{"compound": "La3MgO", "space_group": "Pm-3m, cubic", "system": "(111) surface plane, outermost layer half a plane of O, subsurface La3Mg", "method": "r2SCAN+rVV10", "outer atoms move out from slab middle (O) [Å]": -0.59}
{"compound": "Y3PtAl3Ge2", "space_group": "P-62m", "system": "(10-10) surface, ending in Y over Ge", "method": "DFT-r2SCAN", "outer atoms move out from slab middle (Y) [Å]": -0.07}